formula & system & method & force pulling the B back (at 4.53 fs) [eV/Å] & force pulling the B back (at 8.9 fs) [eV/Å] & force pulling the B back (at 15.17 fs) [eV/Å] & force pulling the B back (at 21.81 fs) [eV/Å] & force pulling the B back (at 32.14 fs) [eV/Å] & force pulling the B back (at 49.56 fs) [eV/Å] \\
\hline
isolated h-BN monolayer & recoil ejection of B from the surface, kick 50° from the outward normal at a random open azimuth to the outermost B, which has 3 B-N bonds to the surface, 4.06 nm² cell at 0 K, single trajectory after a 20.46 eV recoil & r2SCAN molecular dynamics & 2.23 & 4.79 & 1.19 & 2.31 & 2.16 & 0.47 \\